Calculated properties

According to HSE06, an N dangling bond (two Si back-bonds) carrying added F in the interface region of Si3N4 on polar Al0.25Ga0.75N (3.3 Å into amorphous Si3N4 from interface 1 (metal-polar Al0.25Ga0.75N(0001)/Si3N4)) (remark: one site in one model; the site was built around H, so may be tight; a lower structure may be missing; a nearby site is lower; a lower state of another sort isn't counted; not checked against measurements) has a binding energy (positive if bound) relative to interstitial F 4.7 Å into the amorphous Si3N4 (Fermi level at the VBM of Al0.25Ga0.75N) of 1.11 eV. According to r2SCAN, an N dangling bond (backed by two Si) with added F near the interface of Si3N4 on the polar faces of GaN (2.7 Å into the amorphous Si3N4 from interface 1, the Ga face, (0001), of GaN against Si3N4) (remark: one site in one model; the carrier is trapped on other atoms nearby; the site was built around H, so may be tight; a lower structure may be missing; not checked against measurements) has a binding energy (positive if bound) relative to interstitial F 4.7 Å into the amorphous Si3N4 (Fermi level at the VBM of GaN) of -0.01 eV.